First-principles data

We ran WC on Ni₄PdAlGa₂ (P4/mmm, No. 123) (remark: doubtful: it includes the strain energy of another functional's geometry) and found that its formation energy referenced to the P4/mmm phases of Ni₄PdAl₃ and Ni₄PdGa₃ is -5.945 meV per atom.